Simulation summary

## tetragonal Be₂SnSiP₄ (I4̄)
r2SCAN results
highest mode slope: 12.3 cm-1/GPa
highest mode Gruneisen parameter: 1.82
least Gruneisen parameter of modes from 50 cm-1: -0.5
bulk modulus: 88 GPa

## triclinic ordered Hf₀.₅Ti₀.₅O₂ (P1), at T = 600 K
r2SCAN results
frequency below which heat is carried in 100 nm grains (50%): 59 cm-1
frequency below which heat is carried in 100 nm grains (90%): 315 cm-1

## tetragonal Mg₂CdZnSe₄ (I4̄2m)
r2SCAN and r2SCAN+rVV10 results
static permittivity: 8.0

## orthorhombic La₅Y₃O₁₂ (I2₁2₁2₁)
r2SCAN results
remark: signs depend on the cell's orientation
piezoelectric stress coefficient (e14): -0.02 C/m²
piezoelectric stress coefficient (e25): -0.02 C/m²
piezoelectric stress coefficient (e36): -0.06 C/m²

## orthorhombic CaPtP (Pmc2₁)
HSE06+SOC results
undoped Seebeck coefficient (c, 300 K): 97 μV/K
undoped Seebeck coefficient (c, 600 K): 113 μV/K
undoped Seebeck coefficient (c, 900 K): 119 μV/K

## Gd2Hf2O7 (C2/m), at 600 K
r2SCAN results
median free path (heat carriers): 15 nm
median speed (heat carriers): 2.5 km/s
median lifetime (heat carriers): 5.9 ps

## tetragonal Ag₃PSe₄ (I4̄2m), valence-band holes
r2SCAN+SOC results
remark: The undoped crystal's own electrons and holes change the coefficient by 10 μV/K or more up to 10¹⁸ per cm³ at 600 K and up to 10¹⁹ at 900 K, and the second set's often at heavier doping and lower temperature too. Those values, of which some even have their sign reversed, hang on the gap, and on giving electrons and holes the same relaxation time. r2SCAN usually makes a gap too narrow. HSE06 gives these bands a gap of 1.29 eV
Seebeck coefficient at 600 K (doping 1e+18 per cm³): 693 μV/K
Seebeck coefficient at 600 K (doping 1e+19 per cm³): 552 μV/K
Seebeck coefficient at 600 K (doping 1e+20 per cm³): 356 μV/K
Seebeck coefficient at 600 K (doping 1e+21 per cm³): 167 μV/K

## BaSrAs4 (Pm)
r2SCAN+rVV10 results
rms displacement at 298 K (As, a): 0.108 Å
rms displacement at 298 K (As, b): 0.095 Å
rms displacement at 298 K (As, c): 0.121 Å

## orthorhombic K₂PtSe₂ (Immm)
r2SCAN+rVV10 results
isochoric specific heat at 298 K: 0.278 J/(g K)

## monoclinic ordered ZnTe₀.₅S₀.₅ (Cm), at T = 300 K
r2SCAN results
frequency below which heat is carried in 100 nm grains (50%): 51 cm-1
frequency below which heat is carried in 100 nm grains (90%): 109 cm-1

## orthorhombic AgC₆F₅ (Cmcm)
r2SCAN and r2SCAN+rVV10 results
highest polar longitudinal frequency: 1642 cm-1

## orthorhombic InBF₄ (Pmn2₁)
r2SCAN results
strongest infrared line: 1042 cm-1
strongest infrared line's intensity: 816 km/mol
total infrared intensity: 2653 km/mol
highest polar longitudinal frequency: 1123 cm-1

## monoclinic SrN (C2/m)
r2SCAN and HSE06 results
static permittivity: 13.8

## trigonal BaGaSb (P3m1), at T = 600 K
r2SCAN+rVV10 results
cubic forces at classical thermal displacements percent of harmonic: 27
four phonon percent of heat carrying phonons scattering: 15
tunnelling percent of conductivity: 4

## CaGeO₃ wollastonite (P1̄)
r2SCAN results
remark: without LO-TO splitting
top optical phonon: 943 cm⁻¹

## Ca2SiS4 (Pnma), electrons
r2SCAN+SOC results
Seebeck coefficient at 900 K (doping 1e+18 per cm³): -684 μV/K
Seebeck coefficient at 900 K (doping 1e+19 per cm³): -486 μV/K
Seebeck coefficient at 900 K (doping 1e+20 per cm³): -288 μV/K
Seebeck coefficient at 900 K (doping 1e+21 per cm³): -108 μV/K

## trigonal VBr₂ (P3̄m1), at T = 300 K
r2SCAN+U+rVV10 results
median speed (heat carriers along the best direction): 1.7 km/s
median lifetime (heat carriers along the best direction): 15 ps

## Ca3AlP3 (Pnma), at 300 K
r2SCAN results
lattice thermal conductivity (a): 2.2 W/(m K)
lattice thermal conductivity (b): 5.2 W/(m K)
lattice thermal conductivity (c): 2.4 W/(m K)

## Mn2TiSnO6 (R3)
r2SCAN+U and HSE06 results
strongest infrared line: 356 cm-1
strongest infrared line's intensity: 3989 km/mol
total infrared intensity: 11124 km/mol
highest polar longitudinal frequency: 736 cm-1

## triclinic Ba₂Cu₂FeF₁₂ (P1̄)
HSE06 results
electronic permittivity: 5.09
refractive index: 2.26
birefringence: 1.511
reflectance below the gap: 0.149
electronic polarisability: 31.1 Å³ per formula unit

## CaGeIrO6 (P-31c), at 300 K
r2SCAN results
median speed (heat carriers along the worst direction): 1.8 km/s
median lifetime (heat carriers along the worst direction): 17 ps

## YbBi2O4I (P4/mmm), at 300 K
r2SCAN results
lattice thermal conductivity within one 100 nm grain (a): 6.3 W/(m K)
lattice thermal conductivity within one 100 nm grain (b): 6.3 W/(m K)
lattice thermal conductivity within one 100 nm grain (c): 0.88 W/(m K)

## Ba2ZrGeO6 (Fm-3m), electrons
HSE06+SOC results
Seebeck coefficient at 600 K (doping 1e+18 per cm³): -668 μV/K
Seebeck coefficient at 600 K (doping 1e+19 per cm³): -471 μV/K
Seebeck coefficient at 600 K (doping 1e+20 per cm³): -282 μV/K
Seebeck coefficient at 600 K (doping 1e+21 per cm³): -128 μV/K

## O3-NaScO₂, valence-band holes
HSE06+SOC results
highest power factor over relaxation time (300 K): 30 ×10¹⁰ W/(m K² s)
highest power factor over relaxation time (600 K): 57 ×10¹⁰ W/(m K² s)
highest power factor over relaxation time (900 K): 73 ×10¹⁰ W/(m K² s)